{"compound": "ZnCe2BaS5", "space_group": "I4/mcm", "system": "Se atom occupying a S lattice site (Se_S) (4-fold site), substitution level 1/20", "method": "PBEsol", "substitution energy [eV]": 0.4}
{"compound": "La2SbSe", "space_group": "R-3m", "system": "(11-20) face, film thickness 6.6 Å", "method": "r²SCAN", "density of states within about 0.2 eV of the Fermi level [states/eV per atom]": 0.425}
{"compound": "orthorhombic CaZrO3", "space_group": "Pnma", "system": "Ta substituting for Ca, 25% Ta", "method": "HSE06", "lattice constant a [Å]": 5.799, "lattice constant b [Å]": 7.786, "lattice constant c [Å]": 5.547, "change in volume per atom [%]": -2.526}
{"compound": "CoCrTi2", "space_group": "P4/mmm", "system": "(110) face, film thickness 6.3 Å", "method": "PBEsol", "density of states within about 0.2 eV of the Fermi level [states/eV per atom]": 1.149, "spin polarisation near the Fermi level [%]": -25.34, "largest spin moment on one atom [μB]": 2.095}
{"compound": "CdLiCsTe2", "space_group": "I-4m2", "method": "PET-OMat-S (machine-learned potential)", "elastic constant C44 [GPa]": 7.78, "Poisson's ratio (Hill average)": 0.264, "longitudinal speed of sound in a polycrystal [km/s]": 2.462, "transverse speed of sound in a polycrystal [km/s]": 1.393, "elastic Debye temperature [K]": 140.6}
{"compound": "Cu3Au-type Ni3Pt", "system": "Rh atom occupying a Pt lattice site (Rh_Pt), substitution level 1/8", "method": "AM05", "density of states within about 0.4 eV of the Fermi level [states/eV per atom]": 1.551, "spin polarisation near the Fermi level [%]": -46.75, "largest spin moment on one atom [μB]": 0.767}
{"compound": "Hf3Si2", "space_group": "P4/mbm", "system": "(101) face, film thickness 9.6 Å", "method": "PBEsol", "surface energy [J/m2]": 2.6}
{"compound": "In3AgIr2Y3", "space_group": "P-62m", "method": "r²SCAN", "lattice constant a [Å]": 7.659, "lattice constant c [Å]": 3.854, "density [g/cm³]": 9.359, "mean distance to the nearest neighbour [Å]": 2.883, "shortest distance between two atoms [Å]": 2.809}
{"compound": "AlCu4Ca2Ge3", "space_group": "C222", "system": "Fe atom occupying a Cu lattice site (Fe_Cu) (site 2 of 3), substitution level 1/12", "method": "HSE06", "substitution energy [eV]": 0.1}
{"compound": "La2CoPt3Ge4", "space_group": "C222", "system": "Rh substituting for Pt (4-fold site), 1 in 9", "method": "HISS", "density of states within about 0.4 eV of the Fermi level [states/eV per atom]": 0.365, "spin polarisation near the Fermi level [%]": -2.75, "net spin moment of the cell [μB]": 5.832, "largest spin moment on one atom [μB]": 1.917}
{"compound": "MoHfGe", "space_group": "Pnma", "system": "(100) face, film thickness 3.5 Å", "method": "PBEsol", "work function [eV]": 3.7}
{"compound": "Ba2CoTaO6", "space_group": "Fm-3m", "method": "AM05", "density of states within about 0.4 eV of the Fermi level [states/eV per atom]": 0.218}
{"compound": "IrRbPoO6", "space_group": "P312", "system": "(11-20) face, film thickness 5.5 Å", "method": "r²SCAN", "remark": "doubtful", "net magnetic moment [μB/atom]": 0.0}
{"compound": "LiTl2SbCl6", "space_group": "C2/m", "system": "Sn substituting for Sb, 1 in 4", "method": "HSE06+SOC", "theoretical widest gap near the Fermi level [eV]": 1.518, "theoretical gap between filled and empty levels [eV]": 0.952, "net spin moment of the cell [μB]": 1, "largest spin moment on one atom [μB]": 0.365, "largest orbital moment on one atom, in size [μB]": 0.001}
{"compound": "pyrochlore Ti2Gd2O7", "system": "Lu atom occupying a Gd lattice site (Lu_Gd), substitution level 1/8", "method": "TASK", "net spin moment of the cell [μB]": 49, "largest spin moment on one atom [μB]": 6.745}
{"compound": "InPt2Ti2", "space_group": "P4/mbm", "method": "PET-MAD-S 1.6 (machine-learned potential)", "formation energy [eV/atom]": -0.9}
{"compound": "Ti3ZrGe2", "space_group": "I4mm", "system": "(100) face, film thickness 5.6 Å", "method": "r²SCAN", "mean distance to the nearest neighbour [Å]": 2.664, "distance between the film's outermost nuclei [Å]": 4.135, "shortest distance between two atoms [Å]": 2.540}
{"compound": "In2Ti", "space_group": "Cmmm", "system": "(010) face, film thickness 13.1 Å", "method": "HSE06", "remark": "doubtful: it includes the strain energy of another functional's geometry", "surface energy [J/m2]": 1.1}
{"compound": "AlCu2Ta", "space_group": "P4mm", "system": "(110) face, film thickness 6.0 Å", "method": "r²SCAN", "mean distance to the nearest neighbour [Å]": 2.517, "distance between the film's outermost nuclei [Å]": 4.255, "shortest distance between two atoms [Å]": 2.438}
{"compound": "OsBaF6", "space_group": "R-3m", "system": "Ca atom occupying a Ba lattice site (Ca_Ba), substitution level 1/4", "method": "r2SCAN+rVV10", "substitution energy [eV]": 1.3}
{"compound": "Co3Ni3Cu", "space_group": "P63/m", "system": "(10-10) surface, 11.3 Å film", "method": "r²SCAN", "density of states within about 0.2 eV of the Fermi level [states/eV per atom]": 0.856, "spin polarisation near the Fermi level [%]": -70.88, "largest spin moment on one atom [μB]": 2.152}
{"compound": "TlMgO6I", "space_group": "P312", "system": "(11-20) face, film thickness 10.4 Å", "method": "HSE06", "electron affinity [eV]": 6.7}
{"compound": "CuAg8", "space_group": "P-1", "system": "(010) face, film thickness 9.7 Å", "method": "optB88-vdW", "remark": "doubtful: it includes the strain energy of another functional's geometry", "surface energy [J/m2]": 1.2}
{"compound": "W3Hf3C4Si2", "space_group": "P3m1", "method": "MVS", "density of states within about 0.4 eV of the Fermi level [states/eV per atom]": 0.384}
{"compound": "Sn3Sr2O8", "space_group": "C2/m", "method": "HSE06", "theoretical band gap [eV]": 4.2}
{"compound": "SnO", "space_group": "Pca21", "system": "sheet, 1 layer", "method": "rev-vdW-DF2", "electron affinity [eV]": 2.8, "experiment": "SnO (P4/nmm): electron affinity = 3.8 eV (printed film about 4 nm thick, UPS)"}
{"compound": "AlPt4Sr2Ge3", "space_group": "P-4m2", "system": "In atom occupying a Ge lattice site (In_Ge) (4-fold site), substitution level 1/12", "method": "HSE06", "density of states within about 0.4 eV of the Fermi level [states/eV per atom]": 0.429}
{"compound": "zinc-blende BeS", "space_group": "F-43m", "method": "HISS", "theoretical band gap [eV]": 4.6, "experiment": "band gap = 5.5 eV"}
{"compound": "PtZrGe", "space_group": "Pnma", "system": "(010) face, film thickness 5.9 Å", "method": "PBEsol", "density of states within about 0.2 eV of the Fermi level [states/eV per atom]": 0.821}
{"compound": "SrMg2PtIn", "space_group": "I4mm", "system": "Ag substituting for In, 1 in 5", "method": "TM", "density of states within about 0.4 eV of the Fermi level [states/eV per atom]": 0.513}
{"compound": "PdBaSiGe2", "space_group": "I4mm", "system": "(100) face, film thickness 6.8 Å", "method": "MACE-MPA-0 (machine-learned potential)", "surface energy [J/m2]": 0.6}
{"compound": "InGeO3", "space_group": "P-31m", "system": "(10-10) face, film thickness 18.5 Å", "method": "LDA", "theoretical smallest direct gap [eV]": 1.117}